r2SCAN+rVV10 gives C20H15BrN2OS (P-1) an E_f of -0.02 eV atom⁻¹.
DFT-r2SCAN predicts that Ca2Au2In (P4/mbm) has an E_f of -0.77 eV atom⁻¹.